DFT results

Calculations on Hf$_{3}$VO$_{8}$ (Amm2) with PET-OMat-S (machine-learned potential) yield an average volume per atom of 10.9 Å^3/atom.
Calculations on RuCuAl (Fmmm) (+0.8% [001] uniaxial strain) with DFT-PBEsol yield an average volume per atom of 13.3 Å^3/atom.